Computed values

Compound  Symmetry  System  Method  Remark  ΔE_sub [eV]
Ca2Rh4InGa3  C222  Ba substituting for Ca, 1 in 6  r2SCAN+SOC  doubtful: it includes the strain energy of another functional's geometry  0.62
Pt3Fe  P4/mmm, tetragonal  vanadium substituting for Pt (site 2 of 2), 1 out of 24  PET-OMat-S (machine-learned potential)  -  -1.09
Ta4Ir  I4/m  Cu substituting for Ir, 1 in 5  LDA  doubtful: it includes the strain energy of another functional's geometry  2.12
kawazulite (Bi2Te2Se)  -  Sb_Bi, 1 out of 14  rVV10  -  0.29
Hf5Te4  I4/m, tetragonal  Ag_Hf (13-fold site), 1 out of 15  r2SCAN  -  1.51
HfZr3Ta2N6  Cm  Cl substituting for N (next to 2 Hf, 2 Ta and 2 Zr), 1 in 18  MACE-MPA-0 (machine-learned potential)  -  4.16
BiPtSe  P213, cubic  Sb_Bi, 1 out of 8  PBEsol  -  -0.24
IrCo5  P-62m  Zn substituting for Co (next to 9 Co and 3 Ir), 1 in 30  N12  doubtful: it includes the strain energy of another functional's geometry  -0.11
Ca4AsBiO  I4mm  H substituting for O, 1 in 5  HSE06  -  5.73
AuPdCa  C2/m, monoclinic  Cu_Au, 1 out of 12  HSE06  -  0.56
TlAuSb  Pna21, orthorhombic  In_Tl (site 2 of 2), 1 out of 8  HSE06  -  -0.09
IrO2  P42/mnm  Na substituting for Ir, 1 in 8  LAK  doubtful: it includes the strain energy of another functional's geometry  0.26
Sc2PAs  P4/mmm  Sn substituting for As, 1 in 8  HSE06  doubtful: it includes the strain energy of another functional's geometry  3.18
Sr4N2HBr  R-3m  C substituting for N, 1 in 8  HSE06  -  3.70
Ca4IrO6  R-3c  Al substituting for Ir, 1 in 4  r2SCAN  -  -5.58
InSb  P3m1, trigonal  S_Sb, 1 out of 18  LDA  doubtful: it includes the strain energy of another functional's geometry  -0.44
AgLaMgCa  P4mm, tetragonal  Li_Mg, 1 out of 8  PET-MAD-S 1.6 (machine-learned potential)  -  0.20
PuCs2Cl6  P-3m1, trigonal  S_Cl, 1 out of 18  MACE-MPA-0 (machine-learned potential)  -  2.44
geikielite (TiMgO3)  -  Pd_Ti, 1 out of 8  r2SCAN  -  9.02
MnCN2  R-3m, rhombohedral  S_N, 1 out of 16  HSE06  doubtful: it includes the strain energy of another functional's geometry  3.61
stannite Cu2HgGeS4  I-42m  Cd substituting for Cu, 1 in 8  N12  doubtful: it includes the strain energy of another functional's geometry  0.52
NaBa3Ru2O9  P63/mmc  Sb substituting for Ru, 1 in 4  vdW-DF2  not the ground state; doubtful: it includes the strain energy of another functional's geometry  -1.04
Al7PAs6  Cm  Sb substituting for P, 1 in 5  PBEsol  -  1.09
YCu4Al2  I4/mmm  Au substituting for Cu, 1 in 16  mBEEF  doubtful: it includes the strain energy of another functional's geometry  -0.78